Simulation summary

HfNb3N4 (space group No. 187) was studied in PET-OMAD-S (machine-learned potential), where its enthalpy of formation equals -1.5 eV atom⁻¹.

Within PET-OMat-S (machine-learned potential), LaAgTa2O7 (space group No. 119) (ε_[110] = -2%, uniaxial) is found to have a mean atomic volume of 15 A^3/atom.

PbZnS2 (space group No. 156) was studied in DFT (PBE), where its average electron effective mass equals 0.45 m0.

8H-zinc sulphide (space group No. 186) was studied in HSE06@PBE, where its theoretical direct gap E_g,dir equals 3.343 eV. Measurements on it find a band gap of 3.83 eV (8H).

Within MACE-MPA-0+D3(BJ) (machine-learned potential), Bi2Sb2S3Te3 (space group No. 8) (+2% biaxial strain parallel to (010)) is found to have a mean atomic volume of 30 A^3/atom.

W5MoN6 (space group No. 187) was studied in DFT (r2SCAN), where its crystallographic density D_x equals 14.86 g cm⁻³, its average nearest-neighbor distance ⟨d_NN⟩ equals 2.181 angstrom, its lattice parameter a equals 2.857 angstrom, its c-axis lattice parameter equals 17.37 angstrom and its mean distance between the tungsten site and the 6 closest atoms equals 2.187 angstrom.

Within DFT (r2SCAN), ZrVSi2 (space group No. 31) (shear strain of +1.8% between the [001] and [010] directions) is found to have a theoretical electronic band gap of 0.0 eV.

InGa2AlP4 (space group No. 6) (ε_[001] = +1%, uniaxial) was studied in MACE-MPA-0 (machine-learned potential), where its total energy per atom referenced to zero strain equals 0.711 meV/atom and its σ_uniaxial (tensile > 0) equals 1.021 GPa.

Zn7S4Se3 (space group R3m) (R3m order with 29% unlike pairs) was studied in DFT (PBE), where its lattice parameter a equals 3.939 angstrom, its c-axis lattice parameter equals 67.58 angstrom, its crystallographic density D_x equals 4.514 g cm⁻³ and its average nearest-neighbor distance ⟨d_NN⟩ equals 2.388 angstrom.

InGaPAs (space group No. 25) was studied in MACE-MPA-0+D3(BJ) (machine-learned potential), where its lowest zone-center optical phonon frequency (negative if imaginary) equals 68.21 cm⁻¹.

CeBC (space group No. 107) was studied in PET-OMat-S (machine-learned potential), where its elastic tensor component C11 equals 129.1 GPa, its elastic tensor component C12 equals 64.35 GPa, its elastic tensor component C13 equals 6.79 GPa, its elastic tensor component C33 equals 322.9 GPa and its elastic tensor component C44 equals -7.93 GPa.

CrMoN2 (space group P-3m1) was studied in DFT (PBE), where its N(E) within ~0.4 eV of E_F equals 0.636 states/eV per atom, its spin polarization near the Fermi level equals -0.57 % and its max. atomic spin moment m_s equals 0.620 μ_B.

Within DFT (PBEsol), MgCd3Mn4O8 (space group No. 156) (remark: not the ground state) is found to have a max. atomic spin moment m_s of 4.313 μ_B.

Within DFT (PBE), WHfS4 (space group P-6m2) (on the lattice of WVS4) is found to have a N(E) within ~0.2 eV of E_F of 0.153 states/eV per atom.

Within DFT (LDA), Co5Ni (space group No. 10) (+1.5% biaxial strain parallel to (001)) is found to have a magnetization M of 1.4 Bohr magnetons per atom.

Within DFT (r2SCAN), macedonite (PTO) is found to have a theoretical direct gap E_g,dir of 2.942 eV.